Simulation summary

DFT (PBEsol) gives orthorhombic HfZrNb2N4 (space group Pmm2) (+2% (001) biaxial strain) a near-Fermi-level density of states (DOS, window half-width ≈ 0.2 eV) of 0.428 states/eV per atom, an energy relative to the unstrained structure of 16.30 meV atom⁻¹ and a mean in-plane stress σ_∥ (positive = tensile) of 11.77 GPa.
HSEsol predicts that orthorhombic TiSn3O8 (space group Immm) (ε = -4.5% along [100], all other strain components zero) has a computed bandgap energy of 3.85 eV.
r2SCAN meta-GGA gives tetragonal WMoO6 (space group P4cc) (-1.5% (100) biaxial strain) an energy relative to the unstrained structure of 3.306 meV atom⁻¹ and a mean in-plane stress σ_∥ (positive = tensile) of -2.726 GPa.
SevenNet-l3i5 (machine-learned potential) predicts that CoSi (space group P63/mmc) (started as NiAs type) has a volume per atom of 12.6 Å³ per atom.